DFT results

| compound | system | functional | remark | core-level C 1s binding-energy shift (relative to C bonded to 2 H, O and C in gaseous SiMe3(OEt)) [eV] | initial-state part of the C 1s shift (relative to C bonded to 2 H, O and C in gaseous SiMe3(OEt)) [eV] | final-state (screening) part of the C 1s shift (relative to C bonded to 2 H, O and C in gaseous SiMe3(OEt)) [eV] |
|---|---|---|---|---|---|---|
| (101)-oriented α-cristobalite SiO2 with a single-silanol surface concentration of 4.9 × 10¹⁴ cm⁻² | C atom (in a molecule with no bond to the surface; bonded to 2 H, O and C) of intact adsorbed SiMe3(OEt), coverage 0.61 per nm² | r2SCAN ΔSCF on r2SCAN+rVV10 geometries | not checked against measurements | 0.04 | 0.71 | -0.67 |